Simulation summary

- the Σ19 (116)[1-10] symmetric tilt grain boundary in fcc Al: r²SCAN (remark: a lower structure may exist) shortest Al-Al distance 2.64 Å